First-principles data

[PBEsol, at 300 K with vibrations] Tm2Cd5Zn2 in No. 12: volume at 300 K with vibrations by PBEsol = 20.44 Å³ per atom
[r2SCAN] Li4MoO5 in Cc: computed least direct gap = 3.01 eV
[r2SCAN] TaMo2C in No. 139, wavelength: 633, thickness: 10: share of sunlight that a flat surface absorbs = 43 %, share of daylight that a film 10 nm thick passes = 22 %, width of the hyperbolic range of photon energy = 0.00 eV
[r2SCAN] LaAcF6 in No. 200: volume = 13.0 Å³ per atom
[r2SCAN] NaSrNiGe in No. 63: computed band gap = 0.00 eV
[r2SCAN+rVV10] CuFeS2 in No. 122: hole mass in the heaviest direction = 2.45 mₑ, holes' distance to the next band at their edge = 0.07 eV, electrons' least distance to the next band, among the states near their edge = 0.14 eV, holes' least distance to the next band, among the states near their edge = 0.00 eV
[r2SCAN, for the best-conducting or the mean polarisation] Li2MgPd in Fm-3m: energy of the lowest plasmon for the best-conducting or the mean polarisation = 6.60 eV
[PBE] AgGeCl3 in No. 148: volume = 27.4 Å³ per atom
[r2SCAN] SrCa3Pt in No. 65: volume = 35.3 Å³ per atom
[r2SCAN] CaGaN in No. 129: net magnetic moment = 0.00 μB per atom
[r2SCAN+rVV10] Lu2Te7 in No. 12: volume = 33.4 Å³ per atom
[r2SCAN] SrGa7 in No. 123: density = 5.87 g/cm³, cohesive energy = 3.00 eV/atom, states at Fermi level = 0.237 per eV per atom
[r2SCAN] YCuIn in No. 189: formation energy = -0.50 eV per atom
[r2SCAN, of the electrons alone, at long wavelengths] Li2Be2O3 in No. 12: refractive index = 1.642, birefringence = 0.087
[r2SCAN's bands with HSE06's correction to the gap (with spin-orbit coupling)] BaPtH6 in No. 166, temperature: 600, doping: 21: computed band gap with spin-orbit coupling, negative for an overlap = 3.72 eV
[r2SCAN+rVV10] BiTa2TeSe3 in R3m: highest plasma frequency of any direction = 3.41 eV, mean plasma frequency within the layers = 3.41 eV